Formula, Space group, Method, Result
C₂₀H₁₅BrO₃S, #4, r2SCAN+rVV10, electron effective mass 46.00 m0
Co1 Ni1 Pd2, #123, r2SCAN, ω_p 6.66 eV; rms Fermi velocity ⟨v_F²⟩^(1/2) 4.19 ×10⁵ m/s; ρλ 6.26 ×10⁻¹⁶ Ω m²; minimum plasma frequency 6.38 eV; maximum Drude plasma frequency 6.80 eV; ρ_0λ along the best axis 5.86 ×10⁻¹⁶ Ω m²
Ca6 P2 Pt1, #189, r2SCAN+rVV10, calculated E_gap with SO coupling 0.00 eV
Bi2 K1 Mg2 Rb1, #99, r2SCAN+rVV10, effective mass of conduction electrons within the a–b plane 0.099 m0; effective electron mass in the c direction 0.12 m0
F8 Mo1 Rb3, #36, r2SCAN+U, VB effective density of states at room temperature 9.1e+20 cm⁻³; valence-band separation E_v1 − E_v2 within the VBM spin channel 0.00 eV; splitting between the highest spin-up and highest spin-down valence states 0.41 eV
Ag1 Cs1 Hf1 S3, #11, r2SCAN+rVV10, cesium electric field gradient (V_zz) -7.88 ×10²¹ V/m²; EFG asymmetry (Cs) 0.98; abs(C_Q) for Cs 0.654 MHz; highest nuclear quadrupole resonance frequency of cesium 0.126 MHz; silver electric field gradient (V_zz) -1.11 ×10²¹ V/m²; EFG asymmetry (Ag) 0.07
Ca3 In12 Zn1, #123, r2SCAN, absorptive part of the interband relative permittivity at 0.5 eV 126; absorptive part of the interband relative permittivity at 0.75 eV 114; absorptive part of the interband relative permittivity at 1 eV 78; absorptive part of the interband relative permittivity at 1.25 eV 49; absorptive part of the interband relative permittivity at 1.5 eV 33; absorptive part of the interband relative permittivity at 2 eV 15
B2 YAu, #221, r2SCAN, colour parameter L* 69; a* coordinate in CIELAB color space 5; CIELAB b* 11; metric chroma C*_ab 13